Computed values

| Compound | Case | Theory | Remark | Initial-state In 1s binding-energy shift (relative to its element's mean in the defect-free film) [eV] | Initial-state In 1s binding-energy shift (relative to the same atom without the defect) [eV] |
|---|---|---|---|---|---|
| a-InGaZnO$_{4}$ at a low density of 5.24 g/cm³ | In atom (bonded to 5 O; 2.64 Å from the defect) at interstitial H (charge +1; as a hydroxyl; nearest metals Zn at 2.6 Å, In at 2.6 Å, In at 2.7 Å, Zn at 2.9 Å and Zn at 3.1 Å) | DFT-r2SCAN | not checked against measurements; a learned potential made the glass; without the cell's charged background, about 0.2 eV higher per unit of positive charge; with the core hole its sign may differ | -0.05 | 0.45 |